Within HISS, interstitial H in amorphous InGaZnO4 (168-atom sample no. 7) (remark: a learned potential made the glass; not checked against measurements) is found to have a thermodynamic transition level (+1/-1) below E_C (most favorable site per charge state, only hydride configurations at q = -1) of -0.50 eV and an energy of the conduction band minimum relative to the (+1/-1) transition level, between each charge state's most favourable site of -0.10 eV.

Within HSE06 on r²SCAN geometries, a Zn atom (neighbours O at 1.92, 1.98, 2.01, 2.22 and 2.41 Å; nearest metal Ga at 2.93 Å; 2.65 Å from the defect) at interstitial H (charge 0; as H on metal; nearest metals Zn at 1.8 Å, Zn at 1.8 Å, Zn at 2.7 Å, Zn at 2.9 Å and Zn at 2.9 Å) in a-Ga-Zn-O (cation ratio Ga:Zn = 1:5) (remark: a learned potential made the glass; the isotropic part lacks core polarization; this form is never the stable one in HSE06) is found to have a zinc-67 isotropic hyperfine constant of -8.3 MHz, a smallest-magnitude ⁶⁷Zn A-tensor principal component of -8.0 MHz, a principal ⁶⁷Zn HFCC (middle in magnitude) of -8.4 MHz and a largest-magnitude principal value of the ⁶⁷Zn hyperfine tensor of -8.4 MHz.